Computed values

LAK ΔSCF on r²SCAN geometries gives an In atom (neighbours O at 2.02, 2.07, 2.09 and 2.13 Å; nearest metal In at 3.20 Å; 3.0 Å from the defect) at interstitial H (charge +1; as a hydroxyl; nearest metals Zn at 2.4 Å, In at 2.7 Å, In at 2.8 Å, In at 3.0 Å and In at 3.5 Å) in amorphous In-Zn-O with In:Zn = 5:1 (remark: not checked against measurements; a learned potential made the glass; without the cell's charged background, about 0.2 eV higher per unit of positive charge) a core-level In 3d binding-energy shift (relative to its element's mean in the defect-free film) of 0.35 eV.
r²SCAN ΔSCF gives an In atom (with a share of the trapped electrons; neighbours O at 2.06, 2.21, 2.41 and 2.42 Å; nearest metal In at 2.85 Å; 2.13 Å from the defect) at an O vacancy with one H 2.1 Å away (charge -1; as H on metal; the missing O was bonded to 2 In, 1 Ga and 1 Zn; the metals nearest to the vacant site are In at 1.3 Å, In at 2.1 Å, Ga at 2.3 Å, Zn at 2.7 Å and Ga at 3.4 Å) in a-InGaZnO$_4$ model prepared by cooling at 3 K/ps (remark: not checked against measurements; a learned potential made the glass; metals trap two of the electrons, and in HSE06 such forms are almost never as stable as charge +1; without the cell's charged background, about 0.2 eV higher per unit of positive charge) a core-level In 3d binding-energy shift (relative to its element's mean in the defect-free film) of -0.30 eV.